DFT results

Task: estimate the SOGGA result for Cu3 V1 (No. 221) (remark: without LO-TO splitting).
Answer: highest-frequency Γ mode without LO–TO splitting 265 cm⁻¹

Task: estimate the rVV10 result for S2 Se4 Ta1 W2 (No. 156) (at 2 GPa).
Answer: N(E) within ~0.2 eV of EF 0.340 states/eV per atom